We ran DFT (PBE) on Co₂NiSn₂S₂ in C2/m, No. 12 ((001) in-plane biaxial strain of -1.5%) and found that its near-Fermi-level density of states (DOS, window half-width ≈ 0.2 eV) is 0.649 states/eV per atom, its spin polarisation of the electronic states near the Fermi level is 2.89 %, its maximum local spin moment is 0.496 μ_B, its elastic strain energy is 3.793 meV per atom and its average in-plane stress (σ_xx + σ_yy)/2 (tensile > 0) is -2.182 GPa.